When trigonal Ca9Si3Sb2 (space group P-3m1) is calculated with diffusion Monte Carlo on cohesion (with LDA's fixed nodes, against r²SCAN), the DMC correction to E_coh is -0.23 eV per atom.
When rhombohedral Fe3CoSi4 (space group R3) is calculated with r²SCAN, the cell volume per atom is 11 A^3/atom.
When orthorhombic LaIrAl2 (space group Cmcm) is calculated with r²SCAN, the cell volume per atom is 21 A^3/atom.
When monoclinic Rb3As7 (space group P2_1) is calculated with DD-RSH-CAM with spin-orbit coupling, the calculated excess of the smallest direct bandgap over the fundamental bandgap at the DD-RSH-CAM level is 0.00 eV.
When monoclinic CsAgSi2Te4 (space group P2/m) is calculated with r²SCAN+rVV10, the E_f is -0.3 eV per atom.
When hexagonal GdPdPb (space group P-62m) is calculated with GGA-PBE, the E_f is -0.7 eV per atom.
When rhombohedral LiAsF6 (space group R-3) is calculated with r²SCAN, the crystallographic density D_x is 3.53 g/cm³, the energy relative to competing phases is -133 meV atom⁻¹ and the cohesive energy (E_coh) is 3.80 eV per atom.
Experiment gives FeO(OH) (Pnma) a refractive index of 2.4 (goethite, at 589 nm) and a size of the birefringence of 0.14 (goethite, at 589 nm). We ran r²SCAN with independent particles and HSE06's gap, at long wavelengths on goethite (FeO(OH)) (space group Pnma) (gap: HSE06, wavelength: 589, thickness: 500) and found that its zero-frequency IPA refractive index n(0) is 2.16 and its IPA birefringence Δn(0) in the static limit is 0.026.